First-principles data

Formula	Symmetry	System	Theory	Result
4H-SiC	P6_3mc	(F_i + Ga_Si) complex, 4H polytype, charge 0, on the Si site with 4 C at 1.89 to 1.90 Å, atom: F with 1 C at 1.47 Å and 1 Ga at 1.83 Å, part of the defect	r2SCAN	F Bader charge q (ground state) -0.72 e
TiB2	P6/mmm	F migration by the interstitial mechanism, at the highest saddle for diffusion within the (001) plane, F next to 2 B and 2 Ti	r2SCAN	partial charge on fluorine from Bader analysis -0.91 e; QTAIM atomic basin volume of F 7.1 Å3